Simulation summary

Compound  Space group  System  Functional  Volume per atom [Å3/atom]
NaCuC2  P4/mmm  -0.5% uniaxial strain along [100]  MACE-MPA-0 (machine-learned potential)  17.7
CaAs2N4  Cc  -  BEEF-vdW  14.4